CaZn2Sn2 (space group I4/mmm), (100) face, 6.7 Å thin film; r2SCAN meta-GGA; near-Fermi-level density of states (DOS, window half-width ≈ 0.2 eV) 0.510 states/eV per atom
LaNi2Zn5 (space group Immm), (010) face, 10.8 Å thin film; BLYP; near-Fermi-level density of states (DOS, window half-width ≈ 0.2 eV) 0.517 states/eV per atom
IrPdSi2 (space group P21/m); optB86b-vdW; near-Fermi-level density of states (DOS, window half-width ≈ 0.2 eV) 0.239 states/eV per atom
Pd2NiSb6 (space group P-31m), (10-10) surface, 22.9 Å film; r2SCAN meta-GGA; near-Fermi-level density of states (DOS, window half-width ≈ 0.2 eV) 0.471 states/eV per atom
Pd3Sn4 (space group R-3m), (10-11) surface, 3.7 Å film; r2SCAN meta-GGA; near-Fermi-level density of states (DOS, window half-width ≈ 0.2 eV) 0.495 states/eV per atom
Ag3Sn, (0001) thin film, thickness of about 7 Å, with substitution of the outermost Sn by In; LDA (VWN) (remark: doubtful); near-Fermi-level density of states (DOS, window half-width ≈ 0.2 eV) 0.514 states/eV per atom
In3Se (space group R-3m), (11-20) face, 3.9 Å thin film; r2SCAN meta-GGA; near-Fermi-level density of states (DOS, window half-width ≈ 0.2 eV) 0.247 states/eV per atom
Fe6Co5Ni (space group P-3m1), (10-10) surface, 6.9 Å film; r2SCAN meta-GGA; near-Fermi-level density of states (DOS, window half-width ≈ 0.2 eV) 0.505 states/eV per atom; DOS spin polarization near EF -47.38 %